DFT results

MgAlF₆ (Fm3̄m, #225) / r2SCAN / imaginary part of the dielectric constant due to interband transitions at 3 eV 0.12 / imaginary part of the dielectric constant due to interband transitions at 5 eV 0.00
GaPSe₄ (P222, #16) / r2SCAN+rVV10 / average electron effective mass 1.40 m₀